Calculated properties

According to DFT-PBE, Pb3CdS2Te2 (P4/mmm) has a computed bandgap of 0.00 eV.

According to PBE0, Hf2TiVO8 (Cm) (+2% isotropic strain within the (100) plane) has a total magnetic moment per atom of 0.08 μB per atom.

At the GFN1-xTB (tight binding) level, In2GaN3 (Cm) (-1.2% strain applied along the [001] axis) shows a V/N of 15.6 A^3/atom.

According to DFT-PBE, Hf2ZrNbO8 (Pmm2) (+1% isotropic strain within the (001) plane) (remark: doubtful: the average over energy may be far from the value at the Fermi level itself, and can even change the other way) has a density of states N(E) averaged over approximately EF ± 0.4 eV of 0.256 states/eV per atom.